{"formula": "Ba2Gd2Si4O13", "sg": "C2/c", "xc": "r2SCAN", "hydrostatic pressure coefficient of the energy gap [meV/GPa]": 44.3, "computed band gap volume deformation potential [eV]": -3.89, "computed direct band gap deformation potential ∂Eg,dir/∂ln V [eV]": -4.01, "normalized volume derivative of the magnetic moment, (V/M)(dM/dV)": 0.00, "incompressibility K [GPa]": 87.9}
{"formula": "ordered ZnTe0.5Se0.5", "sg": "Cm", "measured": "ZnTe0.5Se0.5 (alloy, F-43m): pressure slope of the gap = 76 meV/GPa", "xc": "r²SCAN+rVV10", "hydrostatic pressure coefficient of the energy gap [meV/GPa]": 67.1, "computed band gap volume deformation potential [eV]": -3.97, "computed direct band gap deformation potential ∂Eg,dir/∂ln V [eV]": -3.97, "incompressibility K [GPa]": 59.2}
{"formula": "AgBi2SbS5", "sg": "Cmc21", "xc": "r²SCAN+rVV10", "hydrostatic pressure coefficient of the energy gap [meV/GPa]": -27.3, "computed band gap volume deformation potential [eV]": 1.02, "computed direct band gap deformation potential ∂Eg,dir/∂ln V [eV]": 0.77, "incompressibility K [GPa]": 37.2}
{"formula": "Au2GaAlSe4", "sg": "I-4", "xc": "r²SCAN+rVV10", "hydrostatic pressure coefficient of the energy gap [meV/GPa]": 50.2, "computed band gap volume deformation potential [eV]": -3.54, "computed direct band gap deformation potential ∂Eg,dir/∂ln V [eV]": -3.54, "incompressibility K [GPa]": 70.5}
{"formula": "LaBiAl2O6", "sg": "Imm2", "xc": "r2SCAN", "hydrostatic pressure coefficient of the energy gap [meV/GPa]": -14.9, "computed band gap volume deformation potential [eV]": 2.46, "incompressibility K [GPa]": 165}
{"formula": "MnSnTeO6", "sg": "P321", "xc": "r²SCAN+U", "hydrostatic pressure coefficient of the energy gap [meV/GPa]": -2.6, "computed band gap volume deformation potential [eV]": 0.39, "computed direct band gap deformation potential ∂Eg,dir/∂ln V [eV]": 0.39, "normalized volume derivative of the magnetic moment, (V/M)(dM/dV)": 0.05, "incompressibility K [GPa]": 150}
{"formula": "BaGeO2S", "sg": "Cmcm", "xc": "r2SCAN", "hydrostatic pressure coefficient of the energy gap [meV/GPa]": 57.0, "computed band gap volume deformation potential [eV]": -2.85, "computed direct band gap deformation potential ∂Eg,dir/∂ln V [eV]": -2.85, "incompressibility K [GPa]": 50.1}
{"formula": "C6H24B2CrN2", "sg": "C2/c", "xc": "r²SCAN+rVV10", "hydrostatic pressure coefficient of the energy gap [meV/GPa]": 59.9, "computed band gap volume deformation potential [eV]": -0.65, "computed direct band gap deformation potential ∂Eg,dir/∂ln V [eV]": -0.64, "normalized volume derivative of the magnetic moment, (V/M)(dM/dV)": 0.04, "incompressibility K [GPa]": 10.8}
{"formula": "Sr2BiSbO6", "sg": "C2/m", "xc": "r2SCAN", "hydrostatic pressure coefficient of the energy gap [meV/GPa]": 24.1, "computed band gap volume deformation potential [eV]": -3.23, "computed direct band gap deformation potential ∂Eg,dir/∂ln V [eV]": -3.89, "incompressibility K [GPa]": 134}
{"formula": "LaAgMgTe3", "sg": "P21/m", "xc": "r²SCAN+rVV10", "hydrostatic pressure coefficient of the energy gap [meV/GPa]": -40.9, "computed band gap volume deformation potential [eV]": 1.73, "computed direct band gap deformation potential ∂Eg,dir/∂ln V [eV]": 1.80, "incompressibility K [GPa]": 42.3}
{"formula": "GdPtSb", "sg": "F-43m", "xc": "r2SCAN", "hydrostatic pressure coefficient of the energy gap [meV/GPa]": 67.2, "computed band gap volume deformation potential [eV]": -7.03, "computed direct band gap deformation potential ∂Eg,dir/∂ln V [eV]": -7.03, "normalized volume derivative of the magnetic moment, (V/M)(dM/dV)": 0.02, "incompressibility K [GPa]": 105}
{"formula": "NiFeO(PO4)", "sg": "Pnma", "xc": "r²SCAN+U", "hydrostatic pressure coefficient of the energy gap [meV/GPa]": 2.1, "computed band gap volume deformation potential [eV]": -0.32, "computed direct band gap deformation potential ∂Eg,dir/∂ln V [eV]": -0.27, "normalized volume derivative of the magnetic moment, (V/M)(dM/dV)": 0.06, "incompressibility K [GPa]": 151}